## CdVBr4 in C2/m
r2SCAN+U+rVV10 results
hole eff. mass (b direction): 7.1 m0
hole effective mass at 16° from the c* axis: 18 m0